Computed values

GGA-PBEsol gives Ca1 Os4 Y1 in No. 186 a shear modulus μ of 51 GPa and an E of 142 GPa.

r²SCAN predicts that 15R-ZnS in R3m has a shear modulus μ of 36 GPa and an E of 93 GPa. In experiments on ZnS (phase not stated), the Young's modulus is 74.5 GPa (FLIR grade). In experiments on ZnS (sphalerite, F-43m), the shear modulus is 31.5 GPa (298 K).